MoTaZr₂C₄ in P1, No. 1, neutral Ta-on-Mo antisite (TaMo), 32 atoms/cell by DFT-HSE06 => density of electronic states g(E) within roughly 0.4 eV on either side of the Fermi level 0.266 states/eV per atom